First-principles data

According to HISS, near-interface N_O in an a-Al2O3/a-InGaZn4O7 stack (0.0 Å into the amorphous Al2O3 from interface 1, at a site bonded to 2 Al + 2 Zn) (remark: one site in one model; includes a wider rearrangement of the stack; not converged with the cell's size; the same calculation in HSE06 missed its lab check) has a transition level above valence band of amorphous InGaZn4O7 (+2/+1) of 2.17 eV.